Simulation summary

## copper (Fm3̄m, No. 225), interstitial H paired with Ir substituting for Cu, separated by 3.20 Å, 3 host atoms adjacent to both, 6 Cu around H, 108-site supercell
DFT-r2SCAN results
minimum H-Cu distance: 1.79 Å